First-principles data

Compound, Symmetry, Case, Functional, Direction-averaged surface stress (tensile positive) [N/m]
(20-1)-oriented monoclinic Mg2PdGa2 surface, C2/m, "Mg-terminated, with MgGa beneath", r2SCAN, 0.9